Relaxed structures from a DFT study of these cases:
- S in place of one Sc atom in the top plane of the Sc-terminated ScSi(010) surface; axes c < a < b
- S in place of one Sc atom 2.6 Å below the Sc-terminated ScSi(010) surface; axes c < a < b
- S in place of one Sc atom 4.8 Å below the Sc-terminated ScSi(010) surface; axes c < a < b

They can include metastable forms, forms that only their symmetry keeps from distorting, and reference structures, such as a clean host or a free molecule. Many lattices were held, and may come from another functional. Learned potentials proposed many of the starting structures, and made any amorphous part.

A slab (1 S, 23 Sc and 24 Si atoms), relaxed in rev-vdW-DF2 with the first 16 atoms held:
48
Lattice="7.9506 0 0 -3.9753 7.3165 0 0 0 26.1" pbc="T T F"
Sc 1.988 2.744 5.5
Sc 5.963 2.744 5.5
Sc -1.988 6.402 5.5
Sc 1.988 6.402 5.5
Si 0 0.915 6.062
Si 3.975 0.915 6.062
Si 0 4.573 6.062
Si 3.975 4.573 6.062
Si 0 2.744 7.682
Si 3.975 2.744 7.682
Si 0 6.402 7.682
Si 3.975 6.402 7.682
Sc 1.988 0.915 8.244
Sc 5.963 0.915 8.244
Sc -1.988 4.573 8.244
Sc 1.988 4.573 8.244
Sc -0.002 2.742 10.431
Sc 3.974 2.744 10.431
Sc -0.001 6.402 10.433
Sc 3.972 6.401 10.435
Si 1.986 0.916 10.999
Si 5.961 0.915 10.995
Si -1.99 4.57 10.996
Si 1.984 4.573 10.997
Si 1.984 2.744 12.613
Si 5.961 2.742 12.605
Si -1.994 6.401 12.608
Si 1.988 6.402 12.606
Sc -0.001 0.912 13.196
Sc 3.97 0.915 13.184
Sc -0.004 4.575 13.18
Sc 3.973 4.574 13.185
Sc 5.963 2.731 15.348
Sc 1.987 2.731 15.381
Sc -2.024 6.406 15.369
Sc 2 6.412 15.351
Si 3.975 0.981 15.914
Si 0.004 4.503 15.907
Si 3.978 4.56 15.949
Si 0.003 0.916 15.972
Si -0.105 6.419 17.276
Si 0.041 2.711 17.576
Si 3.93 2.76 17.58
Si 4.036 6.402 17.557
Sc -1.946 4.539 18.044
Sc 1.944 4.661 18.047
Sc 5.902 0.826 18.064
S 0.43 6.318 19.405

A slab (1 S, 23 Sc and 24 Si atoms), relaxed in rev-vdW-DF2 with the first 16 atoms held:
48
Lattice="7.9506 0 0 -3.9753 7.3165 0 0 0 26.1" pbc="T T F"
Sc 1.988 2.744 5.5
Sc 5.963 2.744 5.5
Sc -1.988 6.402 5.5
Sc 1.988 6.402 5.5
Si 0 0.915 6.062
Si 3.975 0.915 6.062
Si 0 4.573 6.062
Si 3.975 4.573 6.062
Si 0 2.744 7.682
Si 3.975 2.744 7.682
Si 0 6.402 7.682
Si 3.975 6.402 7.682
Sc 1.988 0.915 8.244
Sc 5.963 0.915 8.244
Sc -1.988 4.573 8.244
Sc 1.988 4.573 8.244
Sc -0.001 2.741 10.432
Sc 3.974 2.742 10.432
Sc -0.003 6.399 10.431
Sc 3.976 6.398 10.43
Si 1.986 0.911 11.009
Si 5.962 0.912 10.987
Si -1.989 4.571 11.001
Si 1.986 4.568 10.994
Si 1.986 2.746 12.616
Si 5.962 2.736 12.596
Si -1.989 6.399 12.631
Si 1.986 6.399 12.59
Sc 0.004 0.914 13.182
Sc 3.969 0.914 13.182
Sc -0.005 4.569 13.185
Sc 3.977 4.569 13.186
Sc 5.959 2.719 15.334
Sc 1.984 6.407 15.3
Sc 1.985 2.748 15.394
Sc -1.99 6.426 15.43
Si -0.011 0.913 15.922
Si 3.98 0.914 15.923
Si -0.029 4.566 15.949
Si 3.998 4.568 15.951
Si 0.088 2.69 17.548
Si 3.884 2.691 17.549
Si 0.097 6.41 17.575
Si 3.876 6.41 17.574
Sc 5.961 0.95 17.991
Sc -1.989 4.377 18.023
Sc 1.985 4.581 18.044
S -1.989 6.8 18.528

A slab (1 S, 23 Sc and 24 Si atoms), relaxed in rev-vdW-DF2 with the first 16 atoms held:
48
Lattice="7.9506 0 0 -3.9753 7.3165 0 0 0 26.1" pbc="T T F"
Sc 1.988 2.744 5.5
Sc 5.963 2.744 5.5
Sc -1.988 6.402 5.5
Sc 1.988 6.402 5.5
Si 0 0.915 6.062
Si 3.975 0.915 6.062
Si 0 4.573 6.062
Si 3.975 4.573 6.062
Si 0 2.744 7.682
Si 3.975 2.744 7.682
Si 0 6.402 7.682
Si 3.975 6.402 7.682
Sc 1.988 0.915 8.244
Sc 5.963 0.915 8.244
Sc -1.988 4.573 8.244
Sc 1.988 4.573 8.244
Sc -0.042 2.743 10.409
Sc 4.014 2.743 10.409
Sc -0.002 6.402 10.443
Sc 3.973 6.402 10.443
Si 1.986 0.816 10.94
Si 1.986 4.67 10.94
Si 5.961 0.918 11.035
Si -1.99 4.569 11.034
Si 1.986 2.743 12.199
Si 5.961 2.744 12.668
Si -1.99 6.367 12.676
Si 1.985 6.436 12.676
Sc 0.082 0.977 13.246
Sc 3.889 0.977 13.246
Sc 0.082 4.51 13.246
Sc 3.889 4.51 13.246
S 1.987 2.743 14.331
Sc 5.961 2.744 15.44
Sc -1.989 6.348 15.444
Sc 1.986 6.456 15.444
Si 0.025 0.909 16.044
Si 3.947 0.908 16.045
Si 0.026 4.579 16.045
Si 3.946 4.58 16.046
Si 3.97 2.743 17.65
Si 0.002 2.744 17.65
Si -0.001 6.402 17.672
Si 3.974 6.402 17.672
Sc 1.986 0.946 18.023
Sc 1.986 4.542 18.024
Sc 5.961 0.913 18.114
Sc -1.989 4.575 18.114

A slab (1 S, 23 Sc and 24 Si atoms), relaxed in rev-vdW-DF2 with the first 16 atoms held:
48
Lattice="7.9506 0 0 -3.9753 7.3165 0 0 0 26.1" pbc="T T F"
Sc 1.988 2.744 5.5
Sc 5.963 2.744 5.5
Sc -1.988 6.402 5.5
Sc 1.988 6.402 5.5
Si 0 0.915 6.062
Si 3.975 0.915 6.062
Si 0 4.573 6.062
Si 3.975 4.573 6.062
Si 0 2.744 7.682
Si 3.975 2.744 7.682
Si 0 6.402 7.682
Si 3.975 6.402 7.682
Sc 1.988 0.915 8.244
Sc 5.963 0.915 8.244
Sc -1.988 4.573 8.244
Sc 1.988 4.573 8.244
Sc -0.002 2.753 10.439
Sc 3.973 2.756 10.414
Sc -0.002 6.391 10.439
Sc 3.973 6.389 10.414
Si 1.985 0.914 10.99
Si 5.96 0.914 10.991
Si -1.975 4.572 11.008
Si 1.97 4.572 11.008
Si 1.935 2.743 12.563
Si 6.009 2.743 12.563
Si -1.942 6.402 12.563
Si 1.935 6.401 12.564
Sc 3.972 4.572 13.145
Sc -0.003 0.838 13.157
Sc 3.972 0.991 13.157
S -0.005 4.572 14.313
Sc 1.88 2.814 15.373
Sc 6.061 2.814 15.374
Sc -1.889 6.332 15.373
Sc 1.88 6.332 15.373
Si -0.004 0.885 15.912
Si 3.97 0.945 15.911
Si 3.971 4.573 15.909
Si -0.005 4.573 16.468
Si 3.971 2.742 17.585
Si 3.971 6.404 17.585
Si -0.005 2.677 17.832
Si -0.005 6.469 17.831
Sc 1.983 0.915 18.011
Sc 5.958 0.915 18.011
Sc -2.067 4.573 18.114
Sc 2.058 4.573 18.114
